When MoF₅/Mo₃Si(110) (Si-terminated, Si precoverage 8.9 nm⁻²) (periodic surface cell of 1.35 square nanometres) is calculated with RPBE//rev-vdW-DF2 (remark: the same calculation in rev-vdW-DF2 missed its lab check on clean surfaces; an adsorbed state may be short-lived), the adsorption energy difference from the bare surface (positive if weaker) is 0.72 eV. We ran optB86b-vdW on a bilayer of GaSe-type Ga2SSe (S-Ga-Ga-Se from the bottom) on PtSe2 in AbC CaaC stacking (atomic planes listed from the bottom, A/B/C for anions, layers strained to share one in-plane unit cell) (remark: not checked against measurements; sensitive to the choice of valence shells) and found that its energy relative to AbC AbbA stacking is 82.57 meV per unit cell and its perpendicular distance between facing atomic planes of neighbouring layers is 3.748 angstrom. When C on O's site next to La on Hf's site in HfO2 [Pca21] (in its lowest form at each charge) is calculated with HSE (remark: the supercell may bias an open shell's anisotropy; not checked against measurements), the slope of the defect formation energy versus biaxial strain in the (001) plane (tensile positive) for charge state 0 is -259 meV/% and the formation energy change per unit tensile strain under [100] uniaxial stress, defect charge 0 is -138 meV/%. We ran r²SCAN+rVV10 on polar orthorhombic (Pca21) Hf0.5Zr0.5O2 with Y on 6.25% of the cation sites and H on 3.12% of the anion sites (stress-free, one quasi-random Hf15Zr15Y2O62H2 cell, uniform polarization reversal with oxygen crossing the cation planes, through Pbcm) and found that its transition-state volume per cation is 32.99 Å3 and its calculated band-gap energy (at the transition state) is 4.72 eV. We ran r²SCAN on an O atom (bonded to 2 In and 2 Zn at 1.94 to 2.17 Å) in amorphous phase of In-Ga-Zn-O with 2:1:2 cation stoichiometry (non-defective cell, melt-quench realization 5) (remark: such values missed their lab check; a learned potential made the glass) and found that its ¹⁷O quadrupole coupling constant (C_Q) is -1.90 MHz and its η (EFG) is 0.34. We ran r²SCAN on an O atom (bonded to 1 In and 3 Zn; 3.25 Å from the defect) at an O vacancy with two H 4.3 Å away (charge 0; as two H on metals; the missing O was bonded to 4 In; the metals nearest to the vacant site are In at 2.2 Å, In at 2.7 Å, In at 2.7 Å, In at 2.9 Å and Zn at 3.0 Å) in amorphous indium zinc oxide with an atomic In:Zn ratio of 1:2 (remark: not checked against measurements; a learned potential made the glass; includes a lasting rearrangement of the glass; with the core hole its sign may differ) and found that its initial-state O 1s core-level shift (CLS) from the mean O binding energy in the defect-free film is 0.29 eV and its O 1s binding energy shift in the initial-state approximation, relative to the same atom without the defect is -0.03 eV. When a cyclopentadienyl (Cp) adlayer on Ir(100) (periodic surface cell of 1.19 square nanometres) is calculated with RPBE//rev-vdW-DF2 (remark: not checked against measurements), the adsorbate formation energy averaged over the layer, 0.8 nm⁻², with chemical potentials set by CH₄(g) and H₂(g) is 4.80 eV, the adsorbate formation energy averaged over the layer, 1.7 nm⁻², with chemical potentials set by CH₄(g) and H₂(g) is 4.89 eV, the adsorbate formation energy averaged over the layer, 2.5 nm⁻², with chemical potentials set by CH₄(g) and H₂(g) is 5.12 eV and the adsorbate formation energy averaged over the layer, 3.4 nm⁻², with chemical potentials set by CH₄(g) and H₂(g) is 5.25 eV. We ran HISS on H interstitial in amorphous In-Ga-Sn-O (In:Ga:Sn = 4:1:1) (EF at CBM, ½H₂ as reference state, 155-atom structure no. 2) (remark: a learned potential made the glass; the activation energy is too high, to judge by measurements on In-Ga-Zn oxides) and found that its formation plus migration energy for long-range diffusion, from the lowest-energy site, charge state +1 is 0.16 eV. When N substituting for O, with H added, near the a-Al₂O₃/a-In₃GaZn₂O₈ interface (2.4 Å into the a-In₃GaZn₂O₈ from interface 1) is calculated with HSE (remark: one site in one model; the passivant doesn't stay bonded at the defect), the integrated spin density in charge state +1 is 1 Bohr magnetons and the largest atomic Hirshfeld spin population, on N, charge state +1 is 0.77 Bohr magnetons. When TS3 of Al-As bond oxidation by aqueous H₂O₂ in the AlCl₂(H₂O)-AsH₂ model cluster of AlAs (3 further explicit waters, etchant at 1 mol/L, multistep oxidation; at this point: 2 H transfers) is calculated with ωB97M-V/SMD//B3LYP-D4, the Wiberg bond order (WBO) of the aluminum–arsenic bond to the leaving group is 0.40, the charge of the central Al in Knizia's intrinsic atomic orbital scheme is 1.09 e and the IAO atomic charge on the departing As atom is 0.27 e. When Ru/Si-terminated CsCl-type RuSi(110) precovered with 7.2 Cl per nm², with SiH₂I₂ adsorbed (periodic surface cell of 0.97 square nanometres) is calculated with optB88-vdW//rev-vdW-DF2 (remark: the same calculation in rev-vdW-DF2 missed its lab check on clean surfaces; the layer rearranges into a higher form than its reference, and a lower one may exist; an adsorbed state may be short-lived; it may split as it lands; it binds differently on the clean surface), the adsorption energy difference from the bare surface (positive if weaker) is 0.91 eV. We ran RPBE-D3(0) on r²SCAN+rVV10 geometries on a lone H atom on freestanding monolayer h-BN hosting a 21.8° tilt boundary of 5–7 rings with homonuclear B–B bonds (upper-side approach, landing configuration, relaxed defect asymmetric between its two faces) and found that its total magnetic moment μ_tot (spin contribution) is 1 Bohr magnetons. When Sr₅Zr₄O₁₃ in the Ruddlesden-Popper structure (unstressed) is calculated with DFT-LDA (remark: not checked against measurements), the E − E(4 perovskite SrZrO₃ + 1 rock-salt SrO) is 122.3 meV per formula unit. When K diffusing by the vacancy mechanism in cubic AlRh [No. 221] (substituting for Al, as a complex with a vacant Al site) is calculated with RPBE on r²SCAN geometries (remark: the same calculation in r2SCAN missed its lab check; an upper bound), the diffusion activation energy at constant vacancy concentration is 1.79 eV. When the reaction SiI3CH3* → SiI2CH3* + I* on Si-terminated Mo5Si3(110) is calculated with rev-vdW-DF2 (remark: this method missed its lab check; DFT didn't follow the whole path), the activation energy from the adsorbed reactant is 0.14 eV and the apparent activation barrier, referenced to the gas-phase reactant is -0.72 eV. We ran ωB97X-D3(BJ) on the first-order saddle point on the gas-phase protolysis pathway from Ru(OH)F₄ + H₂O to Ru(OH)₂F₃ + HF (doublet pathway) (remark: spin-contaminated) and found that its forming H–F bond length is 1.10 angstrom and its H–F Mayer bond order (forming bond) is 0.57. When Ca at the In position (CaIn) in cubic Al₃InP₄ [No. 215] (alloy with ordered site occupancies, growth conditions best suited to forming the defect, μ_Ca − μ_Ca(elemental) = -2.4 eV, μ_In − μ_In(elemental) = -0.52 eV) is calculated with r²SCAN with HSE06 band edges (remark: not checked against measurements), the formation energy (charge -1, Fermi level at VBM) is 3.23 eV and the formation energy ΔEf with the Fermi level at the center of the bandgap is 2.03 eV. When a C atom (in C6H10; bonded to 2 C, and to Si of the surface) of reacted 3-hexyne (turned into C7H13 (with CH3 from the slab, on Si)) on a-SiO₂ with 2.1 OSiMe3/nm² and 2.1 OH/nm² (at a coverage of 0.69/nm²) is calculated with HSE06 ΔSCF on r²SCAN+rVV10 geometries (remark: not checked against measurements; one small patch, and a learned potential made the glass; the surface is metastable, as it has a lower form; other products may be lower), the core-level C 1s binding-energy shift (relative to C bonded to 2 C in gaseous hexyne) is -1.54 eV. When Si–Si bond cleavage in the silicon cluster model SiH₂(OH)-SiH₃ by OH⁻ in the presence of N(CH₃)₄⁺ in aqueous solution (3 additional explicit water molecules, 1 M preassociated etchant, associative pathway) is calculated with PBE0-D3(BJ)/SMD//B3LYP-D4 (remark: this method missed its lab check), the complexation free energy at 25 °C (reactant complex minus separated reactants) is -25.1 kJ/mol, the G(TS1) − G(separated reactants) for Si–O formation at 25 °C is 33.6 kJ/mol, the ΔG for forming the first intermediate, an adduct, from the separate reactants at 25 °C is 3.8 kJ/mol, the Gibbs free energy of TS2 (Si–Si bond cleavage) relative to the separated reactants at 25 °C is 19.4 kJ/mol, the ΔG(IM2) relative to isolated reactants (bond cleaved, new group on central atom, T = 25 °C) is -13.2 kJ/mol and the Gibbs free energy of TS3 (H transfer) relative to the separated reactants at 25 °C is -16.8 kJ/mol. When the ligand transfer F* + SOCl2 → Cl* + SOFCl, which hands Cl to a top Zr atom (originally bonded to 6 F) on β-ZrF4(100) (1.54 nm² cell) is calculated with rev-vdW-DF2//r²SCAN+rVV10 (remark: not checked against measurements), the binding energy of the reactant on the surface before reaction (negative if bound) is -0.77 eV, the reaction energy at infinite separation of both reactants and products is 0.29 eV, the E(adsorbed products) − E(separated reactants) is 0.01 eV and the product desorption energy is 0.28 eV. We ran r²SCAN+rVV10 on rescaled r²SCAN geometries on Cl at an interstitial site (Clᵢ) in orthorhombic MoN [No. 62] (competing low-energy geometry, Cl_N plus the kicked-out N in an off-lattice position, Cl coordination: 6 Mo + 8 N, d(Cl–nearest ideal N site) = 0.10 Å) (remark: not checked against measurements; the small cell strains the interstitial, raising its energy) and found that its ΔE without ZPE vs. the lowest-energy r2SCAN site (Cl next to 6 Mo and 7 N, host N off-lattice) is 0.19 eV. When B at the Ga position paired with F at an interstitial site (B(Ga)–Fᵢ) in wurtzite GaN [No. 186] (charge -1, C3v symmetry, atom: the defect's F, with 1 B, 4 N and 3 Ga as neighbours) is calculated with r²SCAN, the on-site force constant along the stiffest axis (all other atoms fixed) is 45.6 eV/Å², the self-force constant along the middle principal axis with the rest of the lattice frozen is 4.55 eV/Å² and the minimum principal value of the onsite force-constant tensor Φii (all other atoms clamped) is 4.44 eV/Å². We ran LAK on r²SCAN geometries on an O atom (bonded to 1 In and 2 Zn; 3.09 Å from the defect) at an O vacancy holding one H (charge -1; as H on metal; the missing O was bonded to 1 In, 1 Ga and 2 Zn; nearest metals In at 2.0 Å, Zn at 2.0 Å, Zn at 2.1 Å, Ga at 2.2 Å and Zn at 3.4 Å) in amorphous phase of In-Ga-Zn-O with 1:1:2 cation stoichiometry (remark: such values missed their lab check; a learned potential made the glass; metals trap two of the electrons, and in HSE06 such forms are almost never as stable as charge +1) and found that its ¹⁷O quadrupole coupling constant (C_Q) is 3.31 MHz. When interstitial H near the interface of amorphous La2O3 on amorphous HfO2 (2.6 Å into the amorphous HfO2 from interface 1, bonded to 1 O at charge +1, bonded to 1 Hf + 2 La at charge -1) is calculated with TASK (remark: one site in one model; shallow levels aren't counted; its depth differs with its charge), the stable charge state at the VBM of amorphous La₂O₃ is 1 e and the stable charge q with the Fermi energy at the amorphous La₂O₃ conduction-band edge is -1 e.